Calculated properties

crystal, symmetry, system, method, result
GeHf(0 0 1) surface, Pnma, -, GGA-PBEsol, E_vac − EF 4.1 eV
Cl6ZnZr(0001) surface, P-31c, -, the study of adsorption in HSE06 (starting from r2SCAN+rVV10's structures), HSE06 adsorption energy of CO 0.01 eV
C4H4N8, P2_1/c, -, "a learned potential, on slabs that it relaxed and DFT didn't", "⟨γ⟩_Wulff (MLIP-relaxed slabs, not DFT-relaxed) 0.19 J m⁻²; percentage area of the dominant form in the equilibrium habit, from slabs optimised with a machine-learned interatomic potential and not DFT 38 %; flatness of the Wulff construction from slabs optimized with a machine-learned interatomic potential and not with DFT 4.43; elongation of the equilibrium crystal shape from slabs relaxed with a machine-learned potential rather than DFT 1.07; Wulff shape sphericity (MLIP-relaxed slabs, no DFT relaxation) 0.633"
Ge4Hf2Ta3(1 0 0) surface, P2_1/c, -, "BEEF-vdW, on RPBE's structures", E_ads(H) from BEEF-vdW -0.70 eV
Bi2O13P4, C2/c, -, r2SCAN+rVV10, magnetic moment 0.0 Bohr magnetons per atom
Ni8GeSi7, P-1, "(-111) surface, no spin", r²SCAN, surface energy per unit area 1.7 J m⁻²
SnTe4Zr, Cmc2_1, -, rev-vdW-DF2, E_form -0.5 eV per atom
Hg3S2Se, C2, -, r²SCAN, modulus of rigidity (G) 11 GPa; tensile modulus 27 GPa